First-principles data

We ran MS2 on Cs<sub>2</sub>Rb<sub>2</sub>Au<sub>2</sub>HCl in #10 (remark: doubtful: it includes the strain energy of another functional's geometry) and found that its enthalpy of formation is -0.58 eV/atom. When RbCaSb in P4/nmm is calculated with DFT-PBEsol, the static dielectric constant ε<sub>0</sub> is 11.9. When reidite (ZrSiO<sub>4</sub>) in #88 (+0.8% biaxial strain in the (001) plane) is calculated with HSE06+BSE, the ground-state direct-exciton binding energy is 0.788 eV, the optical gap (lowest bright exciton) is 5.252 eV and the index of refraction at 589 nm (excitons included) is 2.121. As measured, unstrained ZrSiO4 (zircon, I41/amd) has a refractive index of 1.926 (at 589 nm, natural mineral). When InGa<sub>5</sub>P<sub>5</sub>Sb in #156 is calculated with GFN1-xTB (tight binding), the Hill-averaged shear modulus G<sub>H</sub> is 32.07 GPa, the Hill Young's modulus E<sub>H</sub> is 83.29 GPa, the elastic stiffness coefficient c<sub>11</sub> is 112.8 GPa, the elastic stiffness coefficient c<sub>12</sub> is 50.90 GPa, the elastic stiffness coefficient c<sub>13</sub> is 36.99 GPa and the elastic stiffness coefficient c<sub>33</sub> is 146.3 GPa. We ran DFT (r2SCAN) on MgSiO<sub>3</sub> in #63 (on the lattice of MgGeO3) and found that its mean nearest-neighbor separation is 1.893 Å and its Si-site bond length averaged over the 6 nearest neighbours is 1.853 Å. When Y3FeZn2 in P4/mmm is calculated with hybrid DFT (HSE06) (remark: doubtful: the cell isn't fully relaxed), the enthalpy of formation is -0.23 eV/atom. When KSrHgSb in #216 is calculated with WC, the hole conductivity effective mass (directional harmonic mean) is 0.331 m_0. When SiSn in #156 is calculated with DFT-PBEsol, the unit cell dimension a is 4.198 Å, the unit-cell edge length c is 10.54 Å, the crystal density is 4.548 g/cm³, the mean nearest-neighbor separation is 2.554 Å, the minimum first-shell distance around Si is 2.502 Å and the longest Si bond length in the first coordination shell is 2.609 Å. When Mg<sub>2</sub>Zn<sub>3</sub>S<sub>3</sub>Te<sub>2</sub> in #160 (+1% uniaxial strain along [1-100]) is calculated with hybrid DFT (HSE06), the average transverse strain is -0.300 %. When Hf<sub>7</sub>Ir in #139 is calculated with PET-OMat-S (machine-learned potential), the enthalpy of formation is -0.14 eV/atom. We ran SevenNet-0 (machine-learned potential) on Ta<sub>3</sub>Nb<sub>3</sub>Pt<sub>2</sub> in #155 and found that its min. optical phonon freq. at Γ (imag. as negative) is 68.25 1/cm. We ran r2SCAN+rVV10 on TaAl2F8 in C2/m and found that its min. optical phonon freq. at Γ (imag. as negative) is -134.7 1/cm. When TaCr<sub>2</sub>SiC<sub>4</sub> in #156 (at 4.5 GPa) is calculated with HSE12s, the theoretical VBM–CBM gap is 0.00 eV. We ran DFT (r2SCAN) on LiCdPTe<sub>4</sub> in #82 (-1.6% uniaxial strain along [110]) (remark: without LO-TO splitting) and found that its highest optical phonon frequency at Γ is 354 1/cm. We ran hybrid DFT (HSE06) on ZrSi4C5 in P3m1 (on the lattice of TiSi4C5) and found that its theoretical min. direct gap is 1.715 eV. When Cl6 In2 La1 Na1 in R3 is calculated with DFT-PBEsol (remark: doubtful), the electron effective mass is 6.46 m_0.